{"compound": "tetragonal ordered In₀.₂Ga₀.₈P₀.₄As₀.₆", "space_group": "I4̄m2", "system": "neutral Li in an interstitial position, 50-atom cell, from the pure elements", "method": "PET-OMAD-S (machine-learned potential)", "energy of formation [eV]": -0.67}
{"compound": "tetragonal Au₄Ag", "space_group": "I4/mmm", "system": "neutral antisite Ag on the Au sublattice (next to 4 Ag and 8 Au), 25-atom cell, Ag-rich", "method": "OFR2", "remark": "doubtful: it includes the strain energy of another functional's geometry", "energy of formation [eV]": -0.09}